Relaxed structures from a DFT study of Si2H6 adsorbed on bare rutile TiO2(110)

They can include metastable forms and reference structures, such as a clean host or a free molecule. Learned potentials proposed many of the starting structures, and made any amorphous part.

A slab (H18O78Si2Ti36), relaxed in r2SCAN+rVV10 with the first 54 atoms held:
134
Lattice="10.9719 0 0 3.3121 10.4601 0 0 0 31" pbc="T T F"
H 0.693 0.504 5
H 3.074 2.247 5
H 5.455 3.991 5
H 7.835 5.734 5
H 10.216 7.477 5
H 12.597 9.221 5
H 6.201 1.511 5.433
O 2.484 1.582 5.391
O 4.865 3.325 5.391
H 8.581 3.255 5.433
H 10.962 4.998 5.433
O 7.245 5.068 5.391
H 2.371 6.741 5.433
O 9.626 6.812 5.391
H 4.751 8.485 5.433
O 12.007 8.555 5.391
H 7.132 10.228 5.433
O 3.415 10.299 5.391
O 6.676 0.872 6.001
O 9.057 2.615 6.001
O 11.438 4.358 6.001
O 2.846 6.102 6.001
O 5.227 7.845 6.001
O 7.608 9.588 6.001
Ti 0 0 7.27
Ti 5.486 0 7.27
O 9.032 0.152 7.27
O 4.321 1.591 7.27
Ti 2.381 1.743 7.27
Ti 7.867 1.743 7.27
O 11.413 1.895 7.27
O 6.701 3.335 7.27
Ti 4.761 3.487 7.27
Ti 10.247 3.487 7.27
O 2.821 3.639 7.27
O 9.082 5.078 7.27
Ti 1.656 5.23 7.27
Ti 7.142 5.23 7.27
O 5.202 5.382 7.27
O 11.463 6.821 7.27
Ti 4.037 6.973 7.27
Ti 9.523 6.973 7.27
O 7.583 7.125 7.27
O 2.871 8.565 7.27
Ti 6.417 8.717 7.27
Ti 11.903 8.717 7.27
O 9.963 8.869 7.27
O 5.252 10.308 7.27
O 6.676 0.872 8.538
O 9.057 2.615 8.538
O 11.438 4.358 8.538
O 2.846 6.102 8.538
O 5.227 7.845 8.538
O 7.608 9.588 8.538
O 2.397 1.727 9.31
O 4.782 3.473 9.306
O 7.163 5.216 9.307
O 9.543 6.959 9.306
O 11.928 8.706 9.306
O 3.336 10.449 9.311
Ti 1.226 0.831 10.487
Ti 3.604 2.574 10.464
Ti 5.989 4.319 10.466
O 4.813 5.92 10.547
Ti 8.373 6.065 10.467
O 7.196 7.665 10.546
Ti 10.757 7.812 10.46
O 9.577 9.409 10.546
Ti 13.141 9.557 10.477
O 8.643 0.693 10.553
O 4.74 1.028 10.562
O 11.024 2.437 10.559
O 7.119 2.772 10.562
O 2.433 4.18 10.551
O 9.501 4.516 10.562
O 11.883 6.26 10.562
O 3.292 8.001 10.566
O 5.672 9.745 10.571
Ti 6.708 0.84 10.685
Ti 9.088 2.583 10.686
Ti 11.469 4.327 10.686
Ti 2.877 6.069 10.686
Ti 5.26 7.809 10.682
Ti 7.641 9.555 10.679
O 2.404 1.745 11.846
O 4.777 3.482 11.845
O 7.156 5.223 11.846
O 9.538 6.966 11.845
O 11.912 8.707 11.841
O 3.32 10.45 11.851
O 6.695 0.853 12.531
O 9.068 2.604 12.529
O 11.458 4.352 12.529
O 2.871 6.08 12.532
O 5.256 7.807 12.525
O 7.642 9.56 12.524
Ti 2.398 1.728 13.647
Ti 4.777 3.475 13.638
Ti 7.16 5.215 13.64
Ti 9.544 6.96 13.638
Ti 11.92 8.705 13.634
Ti 3.332 10.447 13.671
O 11.462 1.852 13.916
O 2.853 8.58 13.937
O 5.255 10.326 13.886
O 9.07 0.093 13.953
O 4.317 1.621 13.955
Ti 7.886 1.731 14.014
O 6.693 3.362 13.964
Ti 10.264 3.478 14.008
O 2.875 3.589 13.967
O 9.071 5.103 13.964
Ti 1.676 5.216 14.016
O 5.254 5.331 13.978
O 11.45 6.845 13.961
Ti 4.054 6.959 14.013
O 7.631 7.069 13.975
Ti 6.446 8.697 13.991
O 10.007 8.811 13.972
Ti 8.819 10.449 14.012
O 6.694 0.858 15.079
O 9.088 2.589 15.077
O 11.46 4.335 15.078
O 2.865 6.094 15.081
O 5.232 7.865 15.075
O 7.609 9.586 15.071
H 3.41 10.43 15.874
H 2.071 1.324 16.235
Si 1.054 0.471 16.92
H 6.572 8.676 17.483
H 11.208 1.35 17.789
H 4.294 8.006 18.068
Si 5.286 9.107 18.067
H 5.506 9.555 19.468

A slab (H18O78Si2Ti36), relaxed in r2SCAN+rVV10 with the first 54 atoms held:
134
Lattice="10.9719 0 0 3.3121 10.4601 0 0 0 31" pbc="T T F"
H 0.693 0.504 5
H 3.074 2.247 5
H 5.455 3.991 5
H 7.835 5.734 5
H 10.216 7.477 5
H 12.597 9.221 5
H 6.201 1.511 5.433
O 2.484 1.582 5.391
O 4.865 3.325 5.391
H 8.581 3.255 5.433
H 10.962 4.998 5.433
O 7.245 5.068 5.391
H 2.371 6.741 5.433
O 9.626 6.812 5.391
H 4.751 8.485 5.433
O 12.007 8.555 5.391
H 7.132 10.228 5.433
O 3.415 10.299 5.391
O 6.676 0.872 6.001
O 9.057 2.615 6.001
O 11.438 4.358 6.001
O 2.846 6.102 6.001
O 5.227 7.845 6.001
O 7.608 9.588 6.001
Ti 0 0 7.27
Ti 5.486 0 7.27
O 9.032 0.152 7.27
O 4.321 1.591 7.27
Ti 2.381 1.743 7.27
Ti 7.867 1.743 7.27
O 11.413 1.895 7.27
O 6.701 3.335 7.27
Ti 4.761 3.487 7.27
Ti 10.247 3.487 7.27
O 2.821 3.639 7.27
O 9.082 5.078 7.27
Ti 1.656 5.23 7.27
Ti 7.142 5.23 7.27
O 5.202 5.382 7.27
O 11.463 6.821 7.27
Ti 4.037 6.973 7.27
Ti 9.523 6.973 7.27
O 7.583 7.125 7.27
O 2.871 8.565 7.27
Ti 6.417 8.717 7.27
Ti 11.903 8.717 7.27
O 9.963 8.869 7.27
O 5.252 10.308 7.27
O 6.676 0.872 8.538
O 9.057 2.615 8.538
O 11.438 4.358 8.538
O 2.846 6.102 8.538
O 5.227 7.845 8.538
O 7.608 9.588 8.538
O 2.399 1.728 9.311
O 4.779 3.471 9.306
O 7.164 5.217 9.306
O 9.544 6.96 9.307
O 11.925 8.704 9.306
O 3.338 10.451 9.31
Ti 1.234 0.838 10.487
Ti 3.603 2.572 10.477
Ti 5.986 4.319 10.46
O 4.813 5.921 10.546
Ti 8.372 6.064 10.468
O 7.196 7.664 10.546
Ti 10.755 7.81 10.466
O 9.578 9.409 10.547
Ti 13.139 9.556 10.464
O 8.643 0.693 10.551
O 4.741 1.028 10.566
O 11.024 2.436 10.559
O 7.119 2.772 10.562
O 2.433 4.181 10.553
O 9.501 4.516 10.562
O 11.883 6.261 10.562
O 3.292 8.002 10.562
O 5.672 9.745 10.571
Ti 6.708 0.839 10.686
Ti 9.087 2.583 10.686
Ti 11.469 4.327 10.686
Ti 2.877 6.069 10.685
Ti 5.259 7.81 10.68
Ti 7.642 9.554 10.682
O 4.78 3.485 11.841
O 7.157 5.223 11.845
O 9.538 6.967 11.846
O 11.916 8.709 11.845
O 3.316 10.448 11.845
O 2.401 1.743 11.85
O 6.7 0.849 12.532
O 9.067 2.601 12.529
O 11.455 4.352 12.529
O 2.869 6.085 12.531
O 5.253 7.811 12.524
O 7.645 9.556 12.525
Ti 4.78 3.475 13.634
Ti 7.16 5.214 13.638
Ti 9.544 6.96 13.64
Ti 11.922 8.707 13.638
Ti 3.334 10.447 13.647
Ti 2.399 1.73 13.67
O 4.323 1.622 13.937
O 11.451 1.843 13.916
O 5.246 10.319 13.885
O 9.075 0.094 13.967
Ti 7.886 1.729 14.016
O 6.694 3.362 13.961
Ti 10.263 3.476 14.008
O 2.878 3.593 13.953
O 9.073 5.104 13.964
Ti 1.675 5.217 14.014
O 5.255 5.331 13.972
O 11.451 6.846 13.964
Ti 4.053 6.958 14.012
O 7.634 7.07 13.975
O 2.856 8.585 13.954
Ti 6.441 8.692 13.991
O 10.008 8.812 13.978
Ti 8.819 10.447 14.012
O 6.689 0.86 15.081
O 9.084 2.595 15.078
O 11.464 4.329 15.077
O 2.866 6.088 15.079
O 5.24 7.851 15.071
O 7.599 9.598 15.076
H 2.39 1.646 15.879
H 0.502 0.172 16.228
Si 1.619 0.882 16.919
H 6.422 8.557 17.478
H 1.023 1.922 17.791
H 4.423 0.069 18.085
Si 6.388 9.91 18.069
H 5.882 9.826 19.464

A slab (H18O78Si2Ti36), relaxed in r2SCAN+rVV10 with the first 54 atoms held:
134
Lattice="10.9719 0 0 3.3121 10.4601 0 0 0 31" pbc="T T F"
H 0.693 0.504 5
H 3.074 2.247 5
H 5.455 3.991 5
H 7.835 5.734 5
H 10.216 7.477 5
H 12.597 9.221 5
H 6.201 1.511 5.433
O 2.484 1.582 5.391
O 4.865 3.325 5.391
H 8.581 3.255 5.433
H 10.962 4.998 5.433
O 7.245 5.068 5.391
H 2.371 6.741 5.433
O 9.626 6.812 5.391
H 4.751 8.485 5.433
O 12.007 8.555 5.391
H 7.132 10.228 5.433
O 3.415 10.299 5.391
O 6.676 0.872 6.001
O 9.057 2.615 6.001
O 11.438 4.358 6.001
O 2.846 6.102 6.001
O 5.227 7.845 6.001
O 7.608 9.588 6.001
Ti 0 0 7.27
Ti 5.486 0 7.27
O 9.032 0.152 7.27
O 4.321 1.591 7.27
Ti 2.381 1.743 7.27
Ti 7.867 1.743 7.27
O 11.413 1.895 7.27
O 6.701 3.335 7.27
Ti 4.761 3.487 7.27
Ti 10.247 3.487 7.27
O 2.821 3.639 7.27
O 9.082 5.078 7.27
Ti 1.656 5.23 7.27
Ti 7.142 5.23 7.27
O 5.202 5.382 7.27
O 11.463 6.821 7.27
Ti 4.037 6.973 7.27
Ti 9.523 6.973 7.27
O 7.583 7.125 7.27
O 2.871 8.565 7.27
Ti 6.417 8.717 7.27
Ti 11.903 8.717 7.27
O 9.963 8.869 7.27
O 5.252 10.308 7.27
O 6.676 0.872 8.538
O 9.057 2.615 8.538
O 11.438 4.358 8.538
O 2.846 6.102 8.538
O 5.227 7.845 8.538
O 7.608 9.588 8.538
O 2.397 1.73 9.306
O 4.782 3.476 9.306
O 7.161 5.219 9.307
O 9.543 6.962 9.306
O 11.928 8.708 9.31
O 3.33 10.446 9.311
Ti 1.222 0.83 10.476
Ti 3.605 2.576 10.46
Ti 5.99 4.323 10.467
Ti 8.374 6.068 10.466
Ti 10.758 7.813 10.465
Ti 13.137 9.556 10.487
O 8.643 0.694 10.56
O 4.738 1.029 10.557
O 11.023 2.437 10.555
O 7.119 2.775 10.558
O 2.432 4.179 10.551
O 9.502 4.519 10.558
O 4.814 5.922 10.551
O 11.882 6.259 10.562
O 7.196 7.667 10.551
O 3.291 8.002 10.57
O 9.575 9.411 10.551
O 5.672 9.746 10.564
Ti 6.705 0.841 10.68
Ti 9.087 2.586 10.683
Ti 11.468 4.327 10.686
Ti 2.877 6.069 10.686
Ti 5.259 7.813 10.686
Ti 7.638 9.557 10.685
O 2.401 1.739 11.841
O 4.776 3.48 11.845
O 7.157 5.223 11.846
O 9.536 6.965 11.845
O 11.909 8.702 11.846
O 3.335 10.456 11.85
O 6.682 0.865 12.524
O 9.069 2.618 12.525
O 11.454 4.345 12.532
O 2.867 6.073 12.529
O 5.257 7.821 12.529
O 7.63 9.572 12.531
Ti 2.398 1.733 13.634
Ti 4.775 3.477 13.638
Ti 7.159 5.223 13.64
Ti 9.542 6.963 13.638
Ti 11.921 8.709 13.647
Ti 3.328 10.45 13.67
O 9.066 0.109 13.894
O 11.467 1.854 13.946
O 2.859 8.582 13.905
O 5.251 10.341 13.945
O 4.313 1.623 13.964
Ti 7.874 1.74 13.992
O 6.689 3.366 13.967
Ti 10.265 3.477 14.013
O 2.871 3.589 13.97
O 9.066 5.104 13.97
Ti 1.672 5.22 14.016
O 5.25 5.331 13.972
O 11.445 6.845 13.959
Ti 4.056 6.958 14.008
O 7.628 7.072 13.972
Ti 6.434 8.705 14.015
O 10.004 8.813 13.963
Ti 8.813 10.447 14.012
O 6.708 0.852 15.071
O 9.085 2.573 15.076
O 11.453 4.344 15.081
O 2.857 6.103 15.078
O 5.229 7.849 15.077
O 7.623 9.58 15.079
H 14.223 10.445 15.88
H 12.249 9.082 16.217
Si 13.261 9.932 16.915
H 7.737 1.726 17.474
H 3.1 9.047 17.783
Si 9.012 1.283 18.072
H 10.008 2.381 18.104
H 8.769 0.815 19.462

A slab (H18O78Si2Ti36), relaxed in r2SCAN+rVV10 with the first 54 atoms held:
134
Lattice="10.9719 0 0 3.3121 10.4601 0 0 0 31" pbc="T T F"
H 0.693 0.504 5
H 3.074 2.247 5
H 5.455 3.991 5
H 7.835 5.734 5
H 10.216 7.477 5
H 12.597 9.221 5
H 6.201 1.511 5.433
O 2.484 1.582 5.391
O 4.865 3.325 5.391
H 8.581 3.255 5.433
H 10.962 4.998 5.433
O 7.245 5.068 5.391
H 2.371 6.741 5.433
O 9.626 6.812 5.391
H 4.751 8.485 5.433
O 12.007 8.555 5.391
H 7.132 10.228 5.433
O 3.415 10.299 5.391
O 6.676 0.872 6.001
O 9.057 2.615 6.001
O 11.438 4.358 6.001
O 2.846 6.102 6.001
O 5.227 7.845 6.001
O 7.608 9.588 6.001
Ti 0 0 7.27
Ti 5.486 0 7.27
O 9.032 0.152 7.27
O 4.321 1.591 7.27
Ti 2.381 1.743 7.27
Ti 7.867 1.743 7.27
O 11.413 1.895 7.27
O 6.701 3.335 7.27
Ti 4.761 3.487 7.27
Ti 10.247 3.487 7.27
O 2.821 3.639 7.27
O 9.082 5.078 7.27
Ti 1.656 5.23 7.27
Ti 7.142 5.23 7.27
O 5.202 5.382 7.27
O 11.463 6.821 7.27
Ti 4.037 6.973 7.27
Ti 9.523 6.973 7.27
O 7.583 7.125 7.27
O 2.871 8.565 7.27
Ti 6.417 8.717 7.27
Ti 11.903 8.717 7.27
O 9.963 8.869 7.27
O 5.252 10.308 7.27
O 6.676 0.872 8.538
O 9.057 2.615 8.538
O 11.438 4.358 8.538
O 2.846 6.102 8.538
O 5.227 7.845 8.538
O 7.608 9.588 8.538
O 2.4 1.731 9.309
O 4.78 3.479 9.311
O 7.156 5.22 9.311
O 9.542 6.962 9.308
O 11.928 8.703 9.311
O 3.332 10.444 9.311
O 8.636 0.696 10.536
Ti 1.212 0.854 10.467
Ti 6.679 0.861 10.544
O 11.013 2.437 10.547
Ti 3.585 2.617 10.468
Ti 9.08 2.606 10.545
O 7.124 2.773 10.55
O 2.421 4.183 10.547
Ti 5.972 4.354 10.483
Ti 8.345 6.095 10.472
Ti 10.737 7.835 10.472
Ti 13.108 9.576 10.482
O 4.747 1.031 10.56
Ti 11.457 4.351 10.593
O 9.495 4.503 10.568
O 4.806 5.931 10.568
O 11.879 6.251 10.565
O 7.194 7.677 10.552
O 3.295 7.998 10.581
O 9.578 9.426 10.555
Ti 7.615 9.575 10.593
O 5.68 9.746 10.56
Ti 2.862 6.097 10.664
Ti 5.239 7.83 10.665
O 9.536 6.968 11.831
O 2.394 1.738 11.86
O 4.763 3.484 11.852
O 7.148 5.225 11.865
O 11.924 8.71 11.865
O 3.336 10.452 11.851
O 6.7 0.894 12.549
O 9.07 2.563 12.548
O 11.46 4.326 12.542
O 7.621 9.591 12.543
O 2.856 6.08 12.563
O 5.253 7.838 12.563
Ti 4.77 3.481 13.642
Ti 9.54 6.963 13.617
Ti 3.337 10.444 13.642
Ti 2.396 1.733 13.65
Ti 7.883 1.73 13.687
Ti 7.172 5.211 13.672
Ti 11.908 8.714 13.672
O 9.083 0.164 13.94
O 6.683 3.299 13.933
Ti 10.392 3.545 13.893
O 9.111 5.089 13.872
O 9.967 8.834 13.878
Ti 8.685 10.379 13.893
O 4.328 1.606 13.983
O 11.439 1.857 13.989
O 2.862 3.588 14.001
Ti 1.718 5.253 14.016
O 5.252 5.321 13.995
O 11.448 6.861 13.982
Ti 4.054 6.961 14.014
O 7.631 7.062 13.988
O 2.855 8.602 13.99
Ti 6.39 8.668 14.016
O 5.246 10.335 13.994
O 11.436 4.36 15.078
O 2.868 6.1 15.109
O 5.237 7.825 15.109
O 7.64 9.566 15.079
O 6.795 0.733 15.167
O 8.969 2.732 15.166
H 7.585 4.829 15.911
H 11.493 9.097 15.915
Si 8.292 3.587 16.395
Si 10.784 10.339 16.397
H 8.52 0.66 17.087
H 7.242 2.808 17.084
H 9.34 4.044 17.332
H 9.735 9.883 17.333
